Simulation summary

r²SCAN ΔSCF on r²SCAN+rVV10 geometries run on bare (0001)-oriented β-Si3N4 surface, Si atom (bonded to 4 F, and to N of the surface) of intact adsorbed SiF4, adsorbed at an areal density of 0.67/nm² (remark: its lab check passed, but had no case like this; the surface is metastable, as it has a lower form; partly dissociated, with a bond stretched by over 18%; at best metastable, as a reacted form is lower) finished: Si 2p3/2 BE (vs. E_vac of the adsorbate-free surface, one-point calibration to experiment) = 110.87 eV, Si 2p3/2 binding energy shift relative to the substrate peak = 4.06 eV, initial-state Si 2p3/2 chemical shift referenced to the substrate signal = 3.27 eV, final-state contribution to the Si 2p3/2 core-level shift relative to the substrate peak = 0.79 eV
HSE06 ΔSCF on r²SCAN+rVV10 geometries run on (2×1)-reconstructed Si(100) surface with each dimer atom capped by one Cl, Si atom (in F2Si; bonded to 2 F, and to Cl and Si of the surface) of reacted SiF2 (turned into ClF2Si (with Cl from the slab, on Si)), adsorbed at an areal density of 0.85/nm² (remark: its lab check passed, but had no case like this; other products may be lower) finished: Si 2p3/2 BE (vs. E_vac of the adsorbate-free surface, one-point calibration to experiment) = 108.19 eV, Si 2p3/2 binding energy shift relative to the substrate peak = 3.12 eV